At the rVV10 level, Bi5SbSe2Te7 (P3m1) (+1% biaxial strain in the (0001) plane) shows an energy relative to the unstrained structure of 1.320 meV/atom and a direction-averaged in-plane stress σip (positive for tension) of 0.611 GPa. At the EAM (force field) level, WMo (Cmmm) (-1.2% biaxial strain in the (001) plane) shows an energy relative to the unstrained structure of 7.492 meV/atom and a direction-averaged in-plane stress σip (positive for tension) of -6.440 GPa. According to DFT (PBE), Al2 C3 Hf5 (R-3m) ((0001) biaxial strain, ε = -2.4%) has an energy relative to the unstrained structure of 21.48 meV/atom and a direction-averaged in-plane stress σip (positive for tension) of -9.313 GPa. According to PET-MAD-S 1.6+D3(BJ) (machine-learned potential), hafnium oxide (Pca21) (uniaxially strained by +0.8% along [010]) has an energy relative to the unstrained structure of 0.751 meV/atom and an applied uniaxial stress (σ > 0 for tension) of 2.766 GPa. According to DFT (LDA), Ge1 O6 Si2 (C2) (uniaxially strained by +1.6% along [001]) has an energy relative to the unstrained structure of 1.062 meV/atom and an applied uniaxial stress (σ > 0 for tension) of 1.697 GPa. According to PBE+D3(BJ), ordered W0.5Mo0.5S1.75Te0.25 (P3m1) ((0001) biaxial strain, ε = +2.25%) has an energy relative to the unstrained structure of 14.63 meV/atom and a direction-averaged in-plane stress σip (positive for tension) of 5.703 GPa. At the PET-OMat-S (machine-learned potential) level, As1 Ru1 Sb1 (Pmn21) ((010) biaxial strain, ε = -2%) shows an energy relative to the unstrained structure of 13.55 meV/atom and a direction-averaged in-plane stress σip (positive for tension) of -5.747 GPa. At the DFT (PBEsol) level, Ga1 Lu1 O3 (P63/mmc) (uniaxially strained by -1.2% along [1-100]) shows an energy relative to the unstrained structure of 1.038 meV/atom and an applied uniaxial stress (σ > 0 for tension) of -2.229 GPa.